{"formula": "trigonal Ba3Pt2Zn2As4 (barium platinum zinc arsenide)", "sg": "P-3m1", "case": "(0001) face", "xc": "r²SCAN", "workfunction [eV]": 4.94}
{"formula": "MgSbF5", "sg": "P21/c", "xc": "an optimally tuned hybrid with spin-orbit coupling", "computed band-gap energy [eV]": 7.90}
{"formula": "rhombohedral Sr6YAl(BO3)6 (3-2-12)", "sg": "R-3", "xc": "r²SCAN", "ionisation energy [eV]": 5.28}
{"formula": "cubic HfSb (hafnium antimonide)", "sg": "P213", "xc": "r²SCAN", "elastic shear modulus [GPa]": 61, "elastic modulus (E) [GPa]": 155}